formula & symmetry & case & method & remark & electron effective mass [m_e] & measured \\
\hline
HfSi2O6 & C222 & -1.6% biaxial strain in the (100) plane & PBEsol & - & 0.56 & - \\
GeO8Si3 & P-4 & - & PBE & - & 0.60 & - \\
Sr3ZrTi2O9 & Cmmm & - & PBE+U & - & 0.63 & - \\
MoSSe & P-6m2 & - & r2SCAN & - & 0.64 & - \\
BaCaHf2O6 & Pm & - & PBEsol & - & 0.56 & - \\
Al4GeS10Si & Pmn2_1 & +0.8% biaxial strain in the (001) plane & PBE & - & 0.35 & - \\
MgCd3Se4 & Amm2 & +3% uniaxial strain along [100], other dimensions held & PBE & - & 0.08 & - \\
AlAsGaSb & P3m1 & - & MS2 & - & 0.17 & - \\
MgO3Zr & Cm & -3.6% biaxial strain in the (001) plane & r2SCAN & doubtful & 1.54 & - \\
TiO2 & P3121 & - & GFN1-xTB (tight binding) & - & 2.01 & TiO2 (anatase, I41/amd): electron mass 1 m_e (approximate) \\
TiSiO4 & F-43m & - & revPBE & - & 3.68 & - \\
Ba2LaNbO6 & C2/m & +2% biaxial strain in the (001) plane & PBEsol & - & 0.79 & - \\